We ran r2SCAN on Pd5ZnSe [P4/mmm] and found that its magnetization M is 0.0 μ_B/atom.

We ran r2SCAN on the vanadium sulfide V9S16 [Pm] (remark: the magnetic order is undecided) and found that its magnetization M is 0.0 μ_B/atom.

When Y6(NH2)2As5 [C2/m] is calculated with r2SCAN+D4, the magnetization M is 0.0 μ_B/atom.

When the hafnium sulfide Hf2S [P63/mmc] is calculated with r2SCAN+rVV10, the magnetization M is 0.0 μ_B/atom.

When W3C15As2O15 [P-1] is calculated with r2SCAN+rVV10, the magnetization M is 0.0 μ_B/atom.

When MgMn4Ta4Nb4O24 [P1] is calculated with HSE06, the magnetization M is 0.0 μ_B/atom.

When the hafnium aluminum boride Hf2AlB6 [P6/mmm] is calculated with r2SCAN, the magnetization M is 0.0 μ_B/atom.

When the yttrium scandium oxide YSc2O4 [Cmcm] is calculated with r2SCAN, the magnetization M is 0.0 μ_B/atom.